tetragonal Sb2V (space group No. 140); DFT (PBEsol) (remark: without LO-TO splitting); highest-frequency Γ mode without LO–TO splitting 240 cm^-1